crystal & symmetry & method & density [g/cm³] & energy above competing phases [meV/atom] & cohesive energy [eV/atom] & states at Fermi level [per eV per atom] \\
\hline
Y3Au4Si4 & Immm & r2SCAN meta-GGA & 9.26 & 41 & 4.82 & 0.19 \\